Simulation summary

## Fe2Ti3P6O24Te in P1
r2SCAN+U results
E_VBM − E_VBM(opposite spin): 1.97 eV
opposite-spin conduction band edge above the CBM: 0.16 eV

## RbBaMnO4 in Pnma
r2SCAN+U results
E_VBM − E_VBM(opposite spin): 1.25 eV
opposite-spin conduction band edge above the CBM: 0.81 eV

## Cs2NbIBr5 in I4mm
r2SCAN+rVV10 results
E_VBM − E_VBM(opposite spin): 1.35 eV
opposite-spin conduction band edge above the CBM: 0.45 eV